With r²SCAN, we obtain for orthorhombic Pr-Ir-Al compound Pr₂Ir₃Al₉ [Cmcm] a heat of formation of -0.9 eV per atom.
With r²SCAN, we obtain for monoclinic lanthanum hafnium oxide [P2₁/c] a heat of formation of -3.7 eV per atom.
With r²SCAN, we obtain for orthorhombic europium indium nitride (EuInN) [Cmcm] a heat of formation of -0.8 eV per atom.
Calculations on orthorhombic sodium silver tantalum oxide (NaAg₃Ta₁₂O₃₂) [P222] with HSE yield a heat of formation of -2.6 eV per atom.
Calculations on orthorhombic cesium silver tantalum sulfide (Cs₂AgTaS₄) [Fddd] with r²SCAN+rVV10 yield a heat of formation of -1.3 eV per atom.
Calculations on orthorhombic La₂SnO₂S₃ [Pnma] with r²SCAN+rVV10 yield a heat of formation of -2.4 eV per atom.
With r²SCAN, we obtain for hexagonal lanthanum germanide (La₅Ge₃) [P6₃/mcm] a heat of formation of -0.8 eV per atom.
Calculations on 2H-LiNbSe₂ with HSE yield a heat of formation of -1.2 eV per atom.